## iridium dioxide (space group P42/mnm)
r2SCAN results
cohesive energy per atom: 5.19 eV/atom
lab value: cohesive energy = 4.6736 eV per atom (tetragonal, 0 K)